First-principles data

| compound | method | remark | result |
|---|---|---|---|
| SiH3SiH2SiH2 adsorbed on Mo/Si-terminated tetragonal MoSi2(110) | rev-vdW-DF2 | a bond is so stretched that an adsorbate may be little more than its pieces | adsorbate net charge from Bader charge analysis -0.65 e; ΔΦ upon adsorption (1 adsorbate per 1.25 nm²) 0.02 eV; highest unscaled harmonic adsorbate frequency ω_max 2111 cm-1 |
| SiCH3 adsorbed on Si-terminated PtSi(011) (axes b < a < c) | rev-vdW-DF2 | - | adsorbate net charge from Bader charge analysis 0.70 e; ΔΦ upon adsorption (1 adsorbate per 1.58 nm²) -0.33 eV; highest unscaled harmonic adsorbate frequency ω_max 3021 cm-1 |